Calculated properties

Within rev-vdW-DF2, cyclo[C(CH2CH3)CHCH(O)CHCHCH](ads) on Mo(111) is found to have a shortest bond from adsorbate C to surface Mo of 2.18 Å, a shortest bond from adsorbate O to surface Mo of 2.12 Å, a longest C-C bond length within the adsorbate of 1.54 Å and a C-O bond length within the adsorbate of 1.46 Å.